## the aqueous cleavage of the Si-N bond of SiF3-N(SiH3)2 (a cluster model of silicon nitride) by HF2⁻ with NH4⁺, 3 further explicit waters, etchant at 1 mol/L, its parts already together, associative path
ωB97M-V/SMD//B3LYP-D4 results
remark: this method missed its lab check; rough, as its top isn't a saddle; ωB97M-V's Si-N barriers are far below those from measured etch rates
gas-phase electronic part of the Gibbs energy barrier at 25 °C: 1.5 kJ/mol
continuum solvation part of the Gibbs energy barrier at 25 °C: -30.8 kJ/mol
zero-point part of the Gibbs energy barrier at 25 °C: 7.3 kJ/mol
thermal enthalpy part of the Gibbs energy barrier at 25 °C: 4.1 kJ/mol
entropic (-TΔS) part of the Gibbs energy barrier at 25 °C: 46.5 kJ/mol

## substitutional Hf on the Nb site at the 180° (11-20) domain wall of LiNbO3 (R3c), Y wall, defect charge -1, fractional position (0, 0, 0) in the non-polar parent's rhombohedral cell, areal density one defect per 82 Å²
HSE06 on r2SCAN+rVV10 geometries results
remark: not checked against measurements; uncorrected for its images' field, which can attract the wall
binding energy to the wall (positive if they attract): 0.094 eV
size of its energy difference between the two domains: 0.000 eV

## InGaZnO4 in a low-density amorphous state at 4.75 g/cm³, Zn atom (bonded to 5 O; to 4 O without the defect; 3.53 Å from the defect) at an O vacancy holding one H (charge +1; as H on metal; the missing O was bonded to 2 Ga and 1 Zn; nearest metals Zn at 2.0 Å, Ga at 2.5 Å, Ga at 3.3 Å, In at 3.6 Å and In at 3.7 Å)
DFT-r2SCAN results
remark: such values missed their lab check; a learned potential made the glass; includes a lasting rearrangement of the glass
quadrupole coupling C_Q of ⁶⁷Zn: 18.4 MHz
field-gradient asymmetry η: 0.66

## low quartz (SiO2), germanium at the silicon position complexed with carbon at the oxygen position, charge 0, spin 1, about C1 symmetry, nucleus: O with 1 Si at 1.61 Å and 1 Ge at 1.74 Å, 2.96 Å from the atom with the most spin
DFT-HSE06 results
net p spin on the atom (in its PAW sphere): 0.025 electrons

## SnRhHf [P-62m, #189], geometry optimized at the r²SCAN level
PBEsol + Boltzmann transport with a constant relaxation time results
remark: the same calculation in r2SCAN missed its lab check on Hall coefficients for a constant mean free path; so anisotropic that a polycrystal's value can lie far from the mean; numerically unsure, as it hardly conducts in one direction
ordinary weak-field Hall coefficient at 295 K (negative if electron-like) (field along a): 5.53 ×10⁻¹⁰ m³/C
ordinary weak-field Hall coefficient at 295 K (negative if electron-like) (field along c): -32.6 ×10⁻¹⁰ m³/C
ordinary weak-field Hall coefficient at 295 K (negative if electron-like) (averaged over directions): -7.17 ×10⁻¹⁰ m³/C

## neutral Cr atom interacting with a neutral Ta atom in vacuum, most stable electronic state found, E = 0 for the dissociated atoms
scalar-relativistic Hartree-Fock results
remark: not checked against measurements; lacks spin-orbit coupling, which matters here
interaction energy (1 Å apart): 127.6 eV
interaction energy (1.1 Å apart): 77.94 eV
interaction energy (1.2 Å apart): 48.52 eV
interaction energy (1.3 Å apart): 31.03 eV
interaction energy (1.4 Å apart): 20.48 eV
interaction energy (1.5 Å apart): 13.83 eV

## gas-phase ion-pair formation e⁻ + EtSH → CH3CHSH⁺ + H⁻ + e⁻, parent molecule: ethanethiol
CCSD(T)//ωB97X-D3(BJ) results
remark: not checked against measurements
thermochemical threshold energy at 0 K: 10.17 eV

## polar dissociation of an isolated MoO2Br molecule to MoO2⁺ and Br⁻ by electron impact
PBE0-D3(BJ)//ωB97X-D3(BJ) results
remark: not checked against measurements
thermochemical threshold energy at 0 K: 9.34 eV

## reaction SiHF2-SiH3 + F⁻ (Si-Si cleavage, aqueous, Si cluster model), explicit solvation by 3 further H2O, 1 mol dm⁻³ etchant, associative mechanism as an alternative to the lowest route found
LC-ωPBE-D3(BJ)/SMD//B3LYP-D4 results
remark: this method missed its lab check
Gibbs energy barrier at 25 °C (largest rise from the reactants or any minimum reached first): 92.0 kJ/mol

## beta-Si3N4, zinc interstitial
DD-RSH-CAM results
remark: a lower state may be missing; a charge may not be stable; the carriers may be the host's own; this method missed its lab check
lowest stable charge: -3 e

## monoclinic HfO2 [P21/c, #14], iron interstitial, charge +3, spin 3/2, about Ci symmetry, nucleus: O with 1 Fe at 1.84 Å and 3 Hf at 2.17 to 2.23 Å, 1.84 Å from the atom with the most spin, mean of 2 alike
PBEsol on HSE06 geometries results
isotropic ¹⁷O hyperfine coupling a: -1.55 MHz
axial ¹⁷O hyperfine coupling b (A∥ = a + 2b): 2.41 MHz
quadrupole coupling eQVzz/h of ¹⁷O: -3.61 MHz
net spin on the atom (in its Voronoi cell): 0.042 electrons

## the gas-phase ligand exchange AlCl3 + AlH(CH3)2 → AlHCl2 + Al(CH3)2Cl
collision theory for hard spheres 5 Å across results
remark: not checked against measurements; no saddle was found, and the real rate may be far lower; the pair may be trapped as a complex
log10 of an upper bound on the rate constant in cm³ molecule⁻¹ s⁻¹ (100 °C, high-pressure limit): -9.5
log10 of an upper bound on the rate constant in cm³ molecule⁻¹ s⁻¹ (200 °C, high-pressure limit): -9.4
log10 of an upper bound on the rate constant in cm³ molecule⁻¹ s⁻¹ (300 °C, high-pressure limit): -9.4
log10 of an upper bound on the rate constant in cm³ molecule⁻¹ s⁻¹ (400 °C, high-pressure limit): -9.3

## (2×1)-reconstructed Si0.5Ge0.5(100) with each dimer atom capped by a single H, C atom (in C2H5O2; bonded to 3 H and C) of reacted acetic acid (turned into C2H5O2 (with H from the slab, on Si)), adsorption density 0.82 nm⁻²
r2SCAN on r2SCAN+rVV10 geometries results
remark: one random arrangement of the alloy; other products may be lower
Bader charge of C (ground state): 0.01 e
Bader charge of C (with the core hole, counting its charge): -1.08 e
adsorbate's gain of Bader electrons with the core hole (which overstates the charge transfer): 0.12

## TiN (100), bare, reaction HfCl4 → HfCl3* + Cl* at a full inhibitor layer of aniline (bound by aniline → C6H6N* + ½ H2; 4.5 per nm²), 1.78 nm² periodic slab model
r2SCAN+rVV10 results
remark: not checked against measurements; from a constrained structure, not a true saddle; the inhibitors move aside, over an unknown barrier
transition-state energy (relative to the separated reactants): 0.85 eV
activation barrier (from the adsorbed state): 1.24 eV
shift of the transition-state energy by the inhibitor (inhibited less uninhibited surface, each at its best site): 2.90 eV

## Si-O bond scission in Si(CH3)3-OSiH3 (low-k SiCOH cluster model) by aqueous OH⁻ in the presence of N(CH3)4⁺, 3 additional explicit water molecules, 1 M preassociated etchant, associative pathway
r2SCAN-D4/SMD//B3LYP-D4 results
remark: this method missed its lab check
Gibbs energy of the reactant complex relative to the separated reactants (25 °C): 25.8 kJ/mol
Gibbs energy of the first transition state relative to the separated reactants (Si-O forms, 25 °C): 71.5 kJ/mol
Gibbs energy of the intermediate relative to the separated reactants (adduct, 25 °C): 58.6 kJ/mol
Gibbs energy of the second transition state relative to the separated reactants (Si-O breaks, 25 °C): 65.8 kJ/mol
Gibbs energy of the product complex relative to the separated reactants (25 °C): -8.7 kJ/mol

## amorphous In-Ga-Zn oxide (In:Ga:Zn = 2:1:2), Zn atom (bonded to 4 O; 3.73 Å from the defect) at an O vacancy holding one H (charge +1; as H on metal; the missing O was bonded to 3 In and 1 Ga; nearest metals Ga at 1.8 Å, In at 2.4 Å, In at 2.5 Å, In at 2.5 Å and Ga at 3.6 Å)
HSE06 on r2SCAN geometries results
remark: such values missed their lab check; a learned potential made the glass
quadrupole coupling C_Q of ⁶⁷Zn: 18.8 MHz